First-principles data

* cubic CsKRbIrH6 (space group F-43m): PET-OMAD-S+D3(BJ) (machine-learned potential) (remark: doubtful: the cell and its end members may not have kept one structure) Cs2RbIrH6–K2RbIrH6 mixing energy (Fm-3m endmembers as reference) 6.099 meV/atom